With r²SCAN+U, we obtain for monoclinic Nb3TaCu2O11 (space group C2/c) a mass density of 6.05 g/cm^3. With DFT (r2SCAN), we obtain for Sc8Tc4Cu3Au (space group Pm-3m) a mass density of 6.96 g/cm^3, an energy above the lowest-energy combination of other phases of 47 meV atom⁻¹, an energy of cohesion of 4.84 eV/atom and a density of states at the Fermi level of 0.37 per eV per atom. With DFT (r2SCAN), we obtain for monoclinic Zr3Ca2O8 (space group C2/m) a mass density of 4.30 g/cm^3, an energy above the lowest-energy combination of other phases of 59 meV atom⁻¹ and an energy of cohesion of 6.95 eV/atom. Calculations on ullmannite-type IrSbSe with DFT (r2SCAN) yield a mass density of 10.80 g/cm^3, an energy above the lowest-energy combination of other phases of -120 meV atom⁻¹ and an energy of cohesion of 4.61 eV/atom. In the lab, it shows a density of 11.04 g/cm³ (pyrite type, 298 K, ordered, X-ray density).